Computed values

Calculations on the gas-phase dissociative ionization e⁻ + CoCp(CO)(OH2) → CoCp(OH2)⁺ + CO + 2 e⁻ with B2GP-PLYP-D3(BJ)//ωB97X-D3(BJ) (remark: not checked against measurements; a ground state's spin is unsure; spin-contaminated) yield a thermochemical onset at 0 K of 7.13 eV.
With ωB97M-V//ωB97X-D3(BJ), we obtain for the gas-phase dissociative electron attachment e⁻ + Mo(acac)3 → Mo(acac)2⁻ (rearranged) + acac (acac: acetylacetonato) (remark: not checked against measurements; a ground state's spin is unsure) a thermochemical onset at 0 K of 3.55 eV.
Calculations on the gas-phase ion-pair formation e⁻ + Ti(OMe)3(OSiMe3) → Ti(OMe)3⁺ + OSiMe3⁻ + e⁻ with ωB97M-V//ωB97X-D3(BJ) (remark: not checked against measurements) yield a thermochemical onset at 0 K of 8.55 eV.
With r2SCAN-D4//ωB97X-D3(BJ), we obtain for the gas-phase dissociative electron attachment e⁻ + NbO(OH)(OiPr)2 → NbO(OH)(OiPr)⁻ + OiPr (remark: not checked against measurements) a thermochemical onset at 0 K of 3.88 eV.
Calculations on the gas-phase dissociative ionization e⁻ + SbCl2(OSiMe3) → SbCl2⁺ + OSiMe3 + 2 e⁻ with PBE0-D3(BJ)//ωB97X-D3(BJ) (remark: not checked against measurements) yield a thermochemical onset at 0 K of 12.05 eV.
Calculations on the gas-phase dissociative electron attachment e⁻ + GaMe3(py) → GaMe3⁻ + pyridine (py: pyridine) with B2GP-PLYP-D3(BJ)//ωB97X-D3(BJ) (remark: not checked against measurements) yield a thermochemical onset at 0 K of 1.03 eV.
Calculations on the gas-phase ion-pair formation e⁻ + CoFCl(tmeda) → CoF(tmeda)⁺ + Cl⁻ + e⁻ (tmeda: tetramethylethylenediamine) with r2SCAN-D4//ωB97X-D3(BJ) (remark: not checked against measurements) yield a thermochemical onset at 0 K of 6.25 eV.
Calculations on the gas-phase dissociative electron attachment e⁻ + CoCp(OH2) → CoCp⁻ + H2O with CCSD(T)//ωB97X-D3(BJ) (remark: not checked against measurements; some of this molecule's thresholds have a large triples correction; a structure keeps a stray imaginary mode) yield a thermochemical onset at 0 K of 0.11 eV.
Calculations on the gas-phase dissociative ionization e⁻ + FeCpEt(CO)2 → FeCpEt(CO) + CO⁺ + 2 e⁻ with r2SCAN-D4//ωB97X-D3(BJ) (remark: not checked against measurements; a ground state's spin is unsure) yield a thermochemical onset at 0 K of 15.48 eV.
Calculations on the gas-phase dissociative ionization e⁻ + AlMe2(iPr-amd) → AlMe2 + iPr-amd⁺ (rearranged) + 2 e⁻ (iPr-amd: N,N'-diisopropylacetamidinato) with PBE0-D3(BJ)//ωB97X-D3(BJ) (remark: not checked against measurements) yield a thermochemical onset at 0 K of 10.65 eV.
With CCSD(T)//ωB97X-D3(BJ), we obtain for the process e⁻ + ZnCl(NC4H8) → ZnCl + NC4H8⁻ (dissociative attachment, gas phase) (ligand: pyrrolidino) (remark: not checked against measurements) a thermochemical onset at 0 K of 2.47 eV.
With ωB97M-V//ωB97X-D3(BJ), we obtain for electron-impact ion-pair formation from gas-phase SeCl(NiPr2) yielding SeCl⁻ and rearranged NiPr2⁺ (remark: not checked against measurements) a thermochemical onset at 0 K of 4.49 eV.